Calculated properties

Sr2YScNi4Zn2 (space group C222), lattice fixed to that of Sr2YScPt4Zn2 / DFT-PBEsol (remark: without LO-TO splitting) / highest-frequency Γ mode without LO–TO splitting: 188 cm^-1
Ba2SrAl2O6 (space group C2/m) / DFT-r2SCAN (remark: without LO-TO splitting) / highest-frequency Γ mode without LO–TO splitting: 924 cm^-1
Rb2CdO2 (space group I4/mmm) / MACE-MPA-0 (machine-learned potential) (remark: without LO-TO splitting) / highest-frequency Γ mode without LO–TO splitting: 614 cm^-1
Ga2SnTe4 (space group C2/m) / DFT-r2SCAN (remark: doubtful: this method may have relaxed the cell to another structure than the given one; without LO-TO splitting) / highest-frequency Γ mode without LO–TO splitting: 233 cm^-1
Ti3Mn (space group Immm), under 1.5 GPa pressure / DFT-HSE06 (remark: without LO-TO splitting) / highest-frequency Γ mode without LO–TO splitting: 304 cm^-1
TiSi3O8 (space group P2/m) / DFT-r2SCAN (remark: without LO-TO splitting) / highest-frequency Γ mode without LO–TO splitting: 953 cm^-1
ScNbCo4 (space group F-43m) / optPBE-vdW (remark: without LO-TO splitting) / highest-frequency Γ mode without LO–TO splitting: 334 cm^-1
Ta4Al2CN (space group P-3m1) / DFT-PBEsol (remark: without LO-TO splitting) / highest-frequency Γ mode without LO–TO splitting: 698 cm^-1